Calculated properties

compound; system; functional; remark; Ga 2p3/2 core-level binding energy (CLBE, from the surface's pre-adsorption vacuum level, aligned to one measured peak) [eV]
clean (110) surface of In0.5Ga0.5As; "surface Ga atom (bonded to 3 As, and to O of the adsorbate; 0.6 Å below the adsorbate-free surface's top heavy atom) beside intact adsorbed H2O2, adsorption density 0.69 nm⁻²"; HSE06 ΔSCF on r2SCAN+rVV10 geometries; "its lab check passed, but had no case like this; the alloy is an ordered stand-in; its calibration, in a metal, may not carry over; at best metastable, as a reacted form is lower"; 1121.98
clean β-Ga2O3(010) surface; "surface Ga atom (bonded to 3 O, and to N of the adsorbate; 0.1 Å below the adsorbate-free surface's top heavy atom; one of 2 alike) beside intact adsorbed SiMe2(NMe2)2, adsorption density 0.73 nm⁻²"; PBEsol ΔSCF on r2SCAN+rVV10 geometries; "its lab check passed, but had no case like this; the surface is metastable, as it has a lower form; its calibration, in a metal, may not carry over; at best metastable, as a reacted form is lower"; 1122.94